First-principles data

At the PET-OMat-S (machine-learned potential) level, SiC in P6_3/mmc shows a structural energy difference relative to the R3m form of 786.8 meV per atom.